First-principles data

| formula | symmetry | functional | result |
|---|---|---|---|
| GaB₃AsBi₃ | Cm, No. 8 | r2SCAN | average distance d_avg from Ga to the 4 nearest atoms 2.582 Å; average distance d_avg from B to the 4 nearest atoms 2.344 Å |
| Al3GaN2PAs | Cm | r2SCAN | average distance d_avg from Ga to the 4 nearest atoms 2.213 Å; average distance d_avg from Al to the 4 nearest atoms 2.152 Å |